Hf2ZrCN2 (P-3m1, trigonal), +2% uniaxial strain along [0001] by GGA-PBEsol → length of lattice vector a 3.203 Å, c lattice constant 8.041 Å, ρ 11.34 g/cc, mean nearest-neighbour distance 2.281 Å, shortest N–neighbor distance in the first coordination shell 2.281 Å, maximum first-shell N–neighbour separation r_max 2.295 Å
FePtPd (P3m1) by GGA-PBEsol (remark: not the ground state; doubtful: it includes the strain energy of another functional's geometry) → enthalpy of formation -0.09 eV/atom
Cd2AsI (P-6m2, hexagonal), at 0.5 GPa by LAK → theoretical VBM–CBM gap 0.00 eV
half-Heusler yttrium platinum bismuthide by r²SCAN (remark: without LO-TO splitting) → highest phonon wavenumber at q = 0 (without LO–TO splitting) 162 1/cm